clean (001) face of TiSi2 in the C54 structure, O atom (bonded to C, and to Ti of the surface) of intact adsorbed acetylacetone (enol), adsorbate coverage of 0.64 per nm² by RPBE ΔSCF on r2SCAN+rVV10 geometries (remark: not checked against measurements; the thin slab distorts; the surface is metastable, as it has a lower form) => core-level O 1s binding-energy shift (relative to O bonded to C in gaseous Hacac, after adding the adsorbate-free surface's work function) -2.08 eV
Ga2O3 in the amorphous state, O atom (of those within 4 Å) whose 1s level changes most at an O vacancy holding one H (charge -1; with two electrons trapped on metals) by r2SCAN ΔSCF (remark: not checked against measurements; a learned potential made the glass; without the cell's charged background, about 0.2 eV higher per unit of positive charge; some sites include a lasting rearrangement of the glass; most sites are probably less stable than at charge +1) => mean O 1s binding energy of 12 sites minus that of all O atoms in the defect-free film -0.39 eV, shift in O 1s core-electron binding energy (ΔCEBE) from the O average of the film without defects, minimum of 12 sites -1.07 eV, O 1s core-level binding energy shift relative to the O average in the defect-free film (maximum over 12 sites) 0.50 eV
hydroxylated α-cristobalite SiO2(101) (single silanols, 4.9 OH/nm²), O atom (in C4H10AlO4; bonded to C and Al; accepting an H bond from O) of the adsorbed product of the step O-AlMe(OiPr)* + O3 → O-Al(OiPr)(CH2-OOOH)* (earlier: AlMe2(OiPr) monomer binds at O-H and loses Me as CH4), adsorbate coverage of 0.61 per nm² by r2SCAN ΔSCF on r2SCAN+rVV10 geometries (remark: not checked against measurements; the product may have lower forms) => BE(O 1s) − BE(O 1s of O bonded to C and Al in AlMe2(OiPr) gas) 0.12 eV, initial-state part of the O 1s shift (relative to O bonded to C and Al in gaseous AlMe2(OiPr)) 0.75 eV, final-state (screening) part of the O 1s shift (relative to O bonded to C and Al in gaseous AlMe2(OiPr)) -0.63 eV
SiO2 on (110) silicon, O atom (bonded to 2 Si at 1.61 to 1.65 Å with an angle of 135°; 3.3 Å from the defect's centre; 0.5 Å into the amorphous SiO2 from the interface) at a Si dangling bond (backed by three Si, a centre of the Pb family) (charge 0; spin moment 1 μB; 1.0 Å into the Si from the interface) in a stack by PBEsol ΔSCF on HSE06 geometries (remark: atoms' shifts narrowly missed their lab check; one small model of the interface; the mean of any spin-split line) => O 1s XPS peak shift toward higher binding energy from the average position inside the amorphous SiO2 before the defect is introduced -1.03 eV
amorphous Al2O3 on amorphous In3GaZn2O8, O atom (bonded to 3 Al at 1.77 to 1.97 Å; 2.8 Å from the defect's centre; 2.6 Å into the amorphous Al2O3 from the interface) at an O vacancy (charge 0; 4.2 Å into the amorphous Al2O3 from the interface) in a stack by HSE06 ΔSCF (remark: atoms' shifts narrowly missed their lab check; one small model of the interface; includes this model's interface dipole) => O 1s XPS peak shift toward higher binding energy from the average position inside the amorphous In3GaZn2O8 before the defect is introduced 0.96 eV
amorphous InGaZnO_x (In/Ga/Zn molar ratio 2/3/1), O atom (neighbours In at 2.04 Å (which has 5 O), In at 2.08 Å (6 O), In at 2.11 Å (6 O); 2.63 Å from the defect) at interstitial H (charge -1; as H on metal; nearest metals In at 1.8 Å, In at 2.1 Å, Ga at 2.9 Å, In at 3.0 Å and Ga at 3.4 Å) by LAK ΔSCF on r2SCAN geometries (remark: not checked against measurements; a learned potential made the glass; usually not the lowest form at this charge; without the cell's charged background, about 0.2 eV higher per unit of positive charge) => O 1s binding energy relative to the average for oxygen in the defect-free film -0.91 eV
o-HfO2(100) on a-Al2O3, O atom (bonded to 4 Hf at 2.10 to 2.27 Å; 5.4 Å into the orthorhombic HfO2 from the interface) in a stack by r2SCAN ΔSCF on HSE06 geometries (remark: atoms' shifts narrowly missed their lab check; one small model of the interface) => O 1s photoelectron peak shift in binding energy, zeroed at the mean line within the orthorhombic HfO2 film 0.23 eV
clean GaN(10-10) slab, O atom (in Cl2MoO2; bonded to Mo, and to Ga of the surface) of reacted MoO2Cl2 (split into ClMoO2 (on Ga and N) and Cl (on Ga)), adsorbate coverage of 1.01 per nm² by r2SCAN ΔSCF on r2SCAN+rVV10 geometries (remark: not checked against measurements; other products may be lower; less sure, as electrons probably drifted into a level that the hole pulls down) => O 1s binding energy shift relative to O bonded to Mo in gas-phase MoO2Cl2 -2.23 eV, final-state component ΔE_final of the O 1s shift from O bonded to Mo in MoO2Cl2 gas -1.75 eV
amorphous oxide of Ga and Zn in the atomic ratio 2:1, O atom (neighbours Ga at 1.86 Å (which has 4 O), Zn at 1.99 Å (4 O), Zn at 2.00 Å (4 O), Zn at 2.09 Å (4 O)), no defects, quench #1 by LAK ΔSCF on r2SCAN geometries (remark: not checked against measurements; a learned potential made the glass) => O 1s binding energy relative to the average for oxygen in the defect-free film -0.01 eV
Si4O5N2 on (001) silicon, O atom (bonded to 2 Si at 1.63 to 1.64 Å with an angle of 147°; 2.7 Å from the defect's centre; 2.7 Å into the amorphous Si4O5N2 from the interface) at a Si dangling bond (backed by three Si, a model of the Pb1 centre) with added OH (charge 0; 0.1 Å into the amorphous Si4O5N2 from the interface) in a stack by HSE06 ΔSCF (remark: atoms' shifts narrowly missed their lab check; one small model of the interface) => change in the same atom's O 1s binding energy on introducing the defect 0.36 eV
a-InGaZnO4 (low density, 4.75 g/cc), O atom (neighbours Ga at 1.81 Å (which has 4 O), Ga at 1.85 Å (4 O), Zn at 1.96 Å (4 O)), no defects, quench #5 by r2SCAN ΔSCF (remark: not checked against measurements; a learned potential made the glass) => O 1s binding energy relative to the average for oxygen in the defect-free film 0.36 eV
amorphous In-Ga-Zn oxide (In:Ga:Zn = 5:1:3), O atom (neighbours Ga at 1.89 Å (which has 4 O), Zn at 2.02 Å (4 O), In at 2.24 Å (6 O), In at 2.42 Å (5 O); 2.7 Å from the defect) at an O vacancy (charge 0; the missing O was bonded to 4 In; nearest metals In at 1.7 Å, In at 1.9 Å, In at 2.1 Å, In at 2.6 Å and Zn at 3.2 Å) by HSE06 ΔSCF on r2SCAN geometries (remark: not checked against measurements; a learned potential made the glass; it may ionize in a larger cell) => O 1s binding energy relative to the average for oxygen in the defect-free film -0.12 eV